Calculations on a defect pair of a missing silicon atom and fluorine incorporated on the carbon sublattice in 4H-silicon carbide in No. 186 (4H polytype, charge -2, spin 1/2, on the hexagonal site of Si and the quasi-cubic site of C, about C1 symmetry, nucleus: Si with 4 C at 1.83 to 1.92 Å, 1.83 Å from the atom with the most spin) with HSE06 (remark: the isotropic part lacks core polarization) yield a smallest-magnitude principal value of the ²⁹Si hyperfine tensor of 30.1 MHz, a middle principal silicon-29 HFC value by magnitude of 31.0 MHz and a ²⁹Si A-tensor eigenvalue of greatest magnitude of 33.3 MHz.

Calculations on an isolated pair of neutral N and Cu atoms (lowest electronic state found, relative to the separate atoms) with scalar-relativistic CCSD(T) (remark: not checked against measurements) yield a V(r = 0.4 Å) of 816.1 eV, a V(r = 0.45 Å) of 570.4 eV, a V(r = 0.5 Å) of 401.6 eV, a V(r = 0.6 Å) of 209.0 eV, a V(r = 0.7 Å) of 116.4 eV and a V(r = 0.8 Å) of 68.12 eV.

Calculations on a C atom (bonded to H and 2 C; one of 3 alike) of intact adsorbed pyridine on α-cristobalite SiO2(101) with 4.9 F per nm² (coverage 0.61 per nm²) with PBEsol ΔSCF on r²SCAN+rVV10 geometries (remark: not checked against measurements) yield a core-level C 1s binding-energy shift (relative to C bonded to H and 2 C in gaseous pyridine, 1.39 and 1.39 Å from its heavy neighbours) of 0.93 eV.

Calculations on one Mg interstitial in phosphorus-doped silica glass with one P per eight Si (total cell charge 0, mean over cells of the lowest-energy site) with r²SCAN (remark: this method missed its lab check; the glass is a bond-switching model) yield a distance from Mg to its nearest neighbor of 1.89 angstrom.

Calculations on the gas-phase reaction AsCl2(OMe) → AsCl2 + OMe with ωB97M(2)//PBE0-D3(BJ) (remark: not checked against measurements) yield an enthalpy of bond dissociation at 298 K of 317.0 kJ mol⁻¹.

Calculations on an O atom (bonded to 2 In and 2 Zn; 2.49 Å from the defect) at an O vacancy holding one H (charge -1; as H on metal; the missing O was bonded to 1 In, 1 Ga and 2 Zn; nearest metals In at 1.8 Å, Zn at 2.0 Å, Zn at 2.3 Å, Ga at 2.7 Å and Ga at 3.5 Å) in amorphous InGaZnO_x (In/Ga/Zn molar ratio 2/1/1) with LAK on r²SCAN geometries (remark: such values missed their lab check; a learned potential made the glass; it may ionize in a larger cell; metals trap two of the electrons, and in HSE06 such forms are almost never as stable as charge +1) yield a C_Q(¹⁷O) of -1.50 MHz.

With RPBE ΔSCF on r²SCAN+rVV10 geometries, we obtain for an O atom (in ClMoO2; bonded to Mo; accepting an H bond from O; one of 2 alike) of the adsorbed product of the step O-H* + MoO2Cl2 → O-MoO2Cl* + HCl on O/TiN(111) (1 ML in bulk-continuation N sites, 1/3 of the O present as OH) (coverage = 1.08/nm2) (remark: its lab check passed, but had no case like this; an idealized termination; the product may have lower forms) an O 1s binding energy (referenced to the Fermi level, calibrated to one measured line) of 530.39 eV.

With r²SCAN, we obtain for P on Al's site at the top of the slip by 1/6[11-2] on (111) in Al in Fm-3m a dNN(P), site closest to fault plane of 2.615 angstrom, a nearest-neighbor distance of P far from the fault of 2.769 angstrom and a relaxation volume far from the fault of -1.9 Å³.